{"formula": "FeSi4As2P2", "sg": "P1", "xc": "revTPSS", "remark": "doubtful: it includes the strain energy of another functional's geometry", "mixing energy relative to FeSi₄P₄ and FeSi₄As₄ in the P1 structure [meV atom⁻¹]": 13.22}